DFT results

crystal	space group	method	ΔE_f [eV atom⁻¹]
Ti4Si3Ge	Fmmm	PET-MAD-S 1.6 (machine-learned potential)	-0.52
LaSiGeTaO8	I-4m2, No. 119	SevenNet-l3i5 (machine-learned potential)	-2.55